Calculated properties

compound & symmetry & system & theory & d$_{min}$(Cu–Cu) at peak stress (neighbor pairs of the unstrained lattice) [Å] & longest Cu–Cu bond length at peak stress (bonds as defined in the unstrained crystal) [Å] \\
\hline
Cu & Fm$\bar{3}$m, #225 & under negative hydrostatic pressure & DFT-r2SCAN & 2.88 & 2.88 \\